GGA-PBEsol predicts that SnGeSi2O8 [Cmmm, #65] has an energy per atom referenced to the Immm atomic arrangement of -3.663 meV atom⁻¹.
LDA predicts that 2H graphite (C) (-0.8% biaxial strain in the (0001) plane) has an E(ε) − E(0) of 5.133 meV atom⁻¹ and a ⟨σ_∥⟩ (tension positive) of -10.87 GPa.